DFT results

crystal & case & functional & remark & adsorption energy (negative if bound) [eV] \\
\hline
SiMe3Cl adsorbed on amorphous SiO2 with 4.1 F per nm² & non-dissociative adsorption, θ = 0.69 nm⁻² & HSE06-D3//r2SCAN+rVV10 & not checked against measurements; one small patch, and a learned potential made the glass; the surface is metastable, as it has a lower form & -0.66 \\